DFT results

r²SCAN gives Ca10Mn2N7 (P-3m1) a ρ of 2.66 g/cm³, a decomposition energy ΔE_d (compound minus competing phases) of 73 meV per atom, an E_coh per atom of 4.07 eV per atom and a DOS at the Fermi level of 0.22 per eV per atom.

r2SCAN+U predicts that Ba2PdWO6 (Fm-3m, No. 225) has a mean atomic volume of 14 Å³ per atom.

r2SCAN+rVV10 gives Ga8B9N9Se8 (R-3m, No. 166) a ΔH_f of -1.1 eV per atom.

HSE06 predicts that cinnabar-type mercury selenide has a calculated smallest direct gap of 1.62 eV. As measured, HgSe (F-43m) has a band gap of 0.0 eV (zero-gap material).